Calculated properties

PBEsol on HSE06 geometries predicts that a pair made of B replacing Si and B replacing Si in β-silicon nitride (charge -1, spin 1/2, about Cs symmetry, nucleus: Si with 4 N at 1.73 to 1.81 Å, 1.81 Å from the atom with the most spin) has an atomic spin population (Voronoi partitioning) of 0.007 electrons. DD-PBE0 on HSE06 geometries predicts that Zn replacing Si in 4H-silicon carbide (4H polytype, charge 0, spin 1, on the hexagonal site of Si, about Cs symmetry, nucleus: Si with 4 C at 1.87 to 1.90 Å, 3.71 Å from the atom with the most spin, mean of 2 alike) has an atomic spin population (Voronoi partitioning) of 0.011 electrons. HSE06 predicts that an interstitial W atom in monoclinic hafnium oxide (space group P2$_{1}$/c) (charge -3, spin 1/2, about C1 symmetry, nucleus: Hf with 7 O at 2.06 to 2.35 Å and 1 W at 2.73 Å, 2.73 Å from the atom with the most spin) (remark: this charge is never the stable one) has an atomic spin population (Voronoi partitioning) of 0.034 electrons, a net s-electron spin within the atom's projector augmented-wave sphere of 0.001 electrons, a l = 1 component of the spin population in the atom's PAW sphere of 0.001 electrons and a d-orbital spin population in the atom's PAW sphere of 0.019 electrons. r2SCAN on HSE06 geometries predicts that Pb on Si's site in α-quartz SiO2 (space group P3221) (charge +1, spin 1/2, about C1 symmetry, nucleus: Pb with 4 O at 1.97 to 2.21 Å, part of the defect, 2.21 Å from the atom with the most spin) (remark: HSE06, which gave the structure, may spread the hole too far) has an atomic spin population (Voronoi partitioning) of -0.006 electrons.